DFT results

[r²SCAN+rVV10] OSG (SiCOH) with two methyl groups per three Si atoms (modeled as Si27C18O45H54), reaction Si-O + NH3 → Si-NH2 + H-O of one molecule with one Si-O bond, TS structure for a 1.61 Å scissile bond chosen as representative, where the attacked silicon has 4 O ligands and the leaving oxygen binds 2 Si at 145° to the bond (remark: the glass is a bond-switching model): Bader charge on the attacked Si atom = 3.23 e, AIM charge on the departing oxygen atom = -1.54 e, Bader charge on the N atom of the molecule = -1.51 e, Bader charge on the transferred H atom = 0.58 e